{"formula": "monoclinic Al₂As₆In₅Sb", "sg": "Cm, no. 8", "xc": "HSE06", "calculated largest energy gap near the Fermi level [eV]": 0.527, "calculated HOMO-LUMO energy gap ΔEHL [eV]": 0.527}
{"formula": "tetragonal Al₆Co₂Ni₃Rh", "sg": "P4mm, no. 99", "case": "Fe replacing Rh, site fraction 1/4", "xc": "r2SCAN", "density of states N(E) averaged over approximately EF ± 0.4 eV [states/eV per atom]": 0.381, "spin polarisation near the Fermi level [%]": 7.39, "maximum spin magnetic moment on a single atom [μ_B]": 0.710}
{"formula": "cubic GeMnRhTi", "sg": "F4̄3m, no. 216", "xc": "r2SCAN", "lowest optical phonon frequency at Γ (imaginary shown as negative) [cm⁻¹]": 215.0}
{"formula": "tetragonal Au₅Ba₂Ga(100) surface", "sg": "I4mm, no. 107", "case": "thickness t = 13.0 Å", "xc": "HSE06", "remark": "doubtful: the cells may differ in a second way, such as a distortion that only some of them made, so their differences needn't come from the stated change", "density of states N(E) averaged over approximately EF ± 0.2 eV [states/eV per atom]": 0.367}
{"formula": "hexagonal AgGaSc", "sg": "P6̄m2, no. 187", "case": "Pd replacing Ag, with 16.7% palladium", "xc": "SOGGA", "density of states N(E) averaged over approximately EF ± 0.4 eV [states/eV per atom]": 0.634}
{"formula": "tetragonal CuMoTi₂(110) surface", "sg": "P4/mmm, no. 123", "case": "thickness t = 4.5 Å", "xc": "r2SCAN", "nearest-neighbor distance averaged over all atoms [Å]": 2.515, "distance between the top and bottom atomic planes of the slab [Å]": 2.110, "smallest interatomic separation [Å]": 2.507}
{"formula": "tetragonal CaCs₂F₄(001) surface", "sg": "I4/mmm, no. 139", "case": "thickness t = 14.7 Å", "xc": "PBEsol", "specific surface energy [J m-2]": 0.1}
{"formula": "rhombohedral F₈HgMg₄Zn₃", "sg": "R3̄m, no. 166", "xc": "r2SCAN+SOC", "remark": "doubtful: it includes the strain energy of another functional's geometry", "formation energy per atom [eV atom⁻¹]": -2.6}
{"formula": "RuV₅W₄", "case": "(101)-oriented film, around 9 Å thick, {510} surface in the parent cubic setting", "xc": "LDA", "density of states N(E) averaged over approximately EF ± 0.2 eV [states/eV per atom]": 0.996}
{"formula": "Ga4Al4Se7S", "sg": "P3m1", "case": "neutral Al vacancy (site 2 of 4), 48-atom cell", "xc": "r2SCAN+rVV10", "remark": "doubtful: the moment doesn't fit the electron count, so bands are partly filled on this k-mesh", "calculated largest energy gap near the Fermi level [eV]": 0.498, "calculated HOMO-LUMO energy gap ΔEHL [eV]": 0.000}
{"formula": "tetragonal BaIn₂IrPd(100) surface", "sg": "P4/nmm, no. 129", "case": "thickness t = 9.3 Å", "xc": "HSEsol+SOC", "calculated Eg [eV]": 0.0}
{"formula": "rhombohedral C₄Nb₃Zr", "sg": "R3̄m, no. 166", "case": "Si replacing C (next to 3 Nb and 3 Zr), site fraction 1/16", "xc": "PBEsol", "substitutional energy [eV]": 3.0}